Calculated properties

Calculations on V4GaSnC2 [P-6m2] with r2SCAN meta-GGA yield an average volume of vanadium atoms by Bader partitioning of 9.5 Å3, an average volume of gallium atoms by Bader partitioning of 18.5 Å3, an average volume of tin atoms by Bader partitioning of 21.7 Å3 and an average volume of carbon atoms by Bader partitioning of 11.0 Å3.